{"compound": "MnGe", "space_group": "P213", "system": "(111) surface, ending in half a plane of Ge over Mn", "method": "r²SCAN", "work function [eV]": 4.33}
{"compound": "strontium gallium oxide (Sr₅Ga₆O₁₄)", "space_group": "P2₁/c", "system": "(001) face, terminated by a half-occupied layer of Sr over Sr, from the bulk band edges", "method": "r²SCAN", "ionisation energy [eV]": 3.02}
{"compound": "BaAl₂P₄O₁₄", "space_group": "P1̄", "system": "O self-interstitial", "method": "HSE06", "(2−/−) thermodynamic transition level above the valence band edge [eV]": 2.77, "(2−/−) thermodynamic transition level below the conduction band edge [eV]": 4.71}
{"compound": "Ba2CaF6", "space_group": "Immm", "system": "F vacancy, site 4h at 0 0.28 0.5, in the growth that favours it most", "method": "r²SCAN with HSE06 band edges", "remark": "further charges may be stable", "defect formation energy at mid-gap [eV]": -2.59}
{"compound": "Ag₂GeTeS₂", "space_group": "Imm2", "system": "Ho on the Ag site, in the growth that favours it most", "method": "r²SCAN+rVV10 with HSE06 band edges", "remark": "further charges may be stable", "energy of formation for net charge +2 with the electron chemical potential at the VBM [eV]": 0.94, "energy of formation for net charge +1 with the electron chemical potential at the VBM [eV]": 1.80, "energy of formation for net charge 0 with the electron chemical potential at the VBM [eV]": 2.50, "energy of formation for net charge -1 with the electron chemical potential at the VBM [eV]": 3.50, "energy of formation for net charge -2 with the electron chemical potential at the VBM [eV]": 4.89}
{"compound": "clinopyroxene magnesium metagermanate", "system": "Mg self-interstitial", "method": "r²SCAN with HSE06 band edges", "remark": "further charges may be stable", "free-to-bound emission linewidth at 300 K (hole capture in charge state 0) [eV]": 0.75}
{"compound": "orthorhombic Bi2Se3", "space_group": "Pnma", "system": "N on Se's site, site 4c at 0.22 0.25 0.3", "method": "r²SCAN+rVV10 with HSE06 band edges", "(2+/3+) thermodynamic transition level above the valence band edge [eV]": 0.13, "(2+/3+) thermodynamic transition level below the conduction band edge [eV]": 1.40}
{"compound": "CaBiCuSe3", "space_group": "P21/m", "system": "(100) surface, ending in Cu over Se, from the bulk band edges", "method": "HSE06", "ionisation energy [eV]": 5.05}